{"compound": "Hf₃Ti₂Ge₃", "space_group": "P6₃/mcm", "system": "neutral Ge self-interstitial, 32-atom cell, μi = μi(pure element)", "method": "DFT (LDA)", "remark": "doubtful: it includes the strain energy of another functional's geometry", "E_f [eV]": -0.44}
{"compound": "In₃Sn₃Se₈", "space_group": "R3̄m", "system": "neutral He interstitial defect, 28-atom cell, μi = μi(pure element)", "method": "DFT-PBEsol", "E_f [eV]": 0.24}
{"compound": "Al2NP", "space_group": "Pmn21", "system": "neutral N interstitial, 32-atom cell, from the pure elements", "method": "DFT (LDA)", "remark": "doubtful: it includes the strain energy of another functional's geometry", "E_f [eV]": -0.08}
{"compound": "Th3P4-type Th₃Sb₄", "system": "neutral missing Th atom, 28-atom host supercell, Sb-rich regime", "method": "DFT (r2SCAN)", "remark": "doubtful", "E_f [eV]": 1.89}